Calculations on potassium at the hafnium position (K<sub>Hf</sub>) in monoclinic HfO<sub>2</sub> [P2<sub>1</sub>/c, #14] with r2SCAN with HSE06 band edges + a polaron self-interaction correction yield a no-phonon line energy for electron trapping by the defect in charge state -2 of 3.81 eV, a lattice reorganization energy λ (e⁻ capture, initial q = -2) of 1.31 eV, a mean energy of the phonons coupled to electron capture by a center of charge -2 of 62 meV, a lower-bound estimate of the Huang–Rhys parameter S for electron trapping in charge state -2 of 21.2, a classical electron capture barrier for charge state -2 of 1.19 eV and an emission linewidth at 300 K for electron capture by the -2 charge state of 0.74 eV. Calculations on the elementary step CH<sub>3</sub>OH* → CH<sub>3</sub>O* + H* on Br-covered Mo(110) with 6.2 preadsorbed Br atoms per nm² (simulation cell of 1.12 nm² in the surface plane) with harmonic transition-state theory on optB88-vdW//rev-vdW-DF2 (remark: the same calculation in rev-vdW-DF2 missed its lab check on clean surfaces' barriers) yield a 200 °C forward rate constant, log10(k/s⁻¹) of 10.0, a 300 °C forward rate constant, log10(k/s⁻¹) of 10.6, a 400 °C forward rate constant, log10(k/s⁻¹) of 11.0 and a log10 k<sub>b</sub> (s⁻¹ per site, unit coverages) at 300 °C of -1.3. With LDA on r2SCAN+rVV10 geometries, we obtain for a ferroelectric Pca2_1 Hf<sub>0.5</sub>Zr<sub>0.5</sub>O<sub>2</sub>(001) film sandwiched between W(111) electrodes under short-circuit conditions (MFM stack with abrupt interfaces, single-domain ordered-alloy FE of 8 cation layers, BCC tungsten strained to the FE lattice, P counted from nonpolar cubic fluorite) (remark: not checked against measurements; the electrode is strained by up to 6.7%) an out-of-plane electric field E<sub>film</sub> (negative if opposed to the polarization P) of 3.3 MV/cm. Calculations on CFO* dissociation to CO* + F* at the (211) surface of rhodium with harmonic transition-state theory on r2SCAN+rVV10//rev-vdW-DF2 (remark: the same calculation in rev-vdW-DF2 missed its lab check on barriers; the saddle is mainly another motion than the bond's breaking; the slab's lower magnetic state isn't used) yield a 200 °C forward rate constant, log10(k/s⁻¹) of 8.7, a 300 °C forward rate constant, log10(k/s⁻¹) of 9.5, a 400 °C forward rate constant, log10(k/s⁻¹) of 10.0 and a log10 k<sub>b</sub> (s⁻¹ per site, unit coverages) at 300 °C of -2.4.